First-principles data

Crystal  Symmetry  Theory  Colour CIELAB (L*)  Colour CIELAB (a*)  Colour CIELAB (b*)  Colour CIELAB (C*)
intermetallic NiRuSn4  No. 140  r2SCAN meta-GGA  75  -1  -1  2
intermetallic LaCu2Ga2  No. 139  r2SCAN meta-GGA  80  3  7  8
intermetallic Sc3MnGa2  No. 65  r2SCAN meta-GGA  76  0.00  2  2
intermetallic La2Ir3Ga  No. 166  r2SCAN meta-GGA  78  3  0.00  3
CeMoN3  Pnma  r2SCAN meta-GGA  72  0.00  1  1
intermetallic YNiGa  No. 189  r2SCAN meta-GGA  79  -5  4  6
Tl3O4 (thallium oxide)  No. 227  r2SCAN meta-GGA  42  -6  -17  18
Ag5F6 (silver fluoride)  No. 12  r2SCAN meta-GGA  29  -1  -10  10
intermetallic Rh5Ir  No. 12  r2SCAN meta-GGA  92  -1  3  3
CuSe (copper selenide)  No. 216  r2SCAN meta-GGA  88  2  53  53
V4InAl  P4/mmm  r2SCAN meta-GGA  78  -1  -1  1
intermetallic WCrCoIr  No. 47  r2SCAN meta-GGA  84  -1  1  1
intermetallic Sc5RuAg4  No. 123  r2SCAN meta-GGA  70  6  2  7
YbNiSi2 (ytterbium nickel silicide)  No. 63  r2SCAN meta-GGA  71  -2  1  2
Ag5ZnAl6  C2/m  r2SCAN meta-GGA  89  2  2  3
intermetallic Sr5Cu2Zn5  No. 12  r2SCAN meta-GGA  85  1  10  10
Co4Be3B (cobalt beryllium boride)  No. 123  r2SCAN meta-GGA  77  -1  2  2
intermetallic La4MgAg  No. 123  r2SCAN meta-GGA  84  -1  3  3
intermetallic ScCoGa5  No. 123  r2SCAN meta-GGA  78  -1  -5  5
Ag2Au3Ge  P21/m  r2SCAN meta-GGA  86  0.00  1  1
intermetallic Pt12ZnGa3  No. 123  r2SCAN meta-GGA  84  -3  -1  3
Ca2Ru3Ir2B4  Fmmm  r2SCAN meta-GGA  69  7  3  8
intermetallic Hf3Au2Al  No. 227  r2SCAN meta-GGA  79  1  5  5
HfZr2NiRh2In3  Amm2  r2SCAN meta-GGA  78  -3  3  4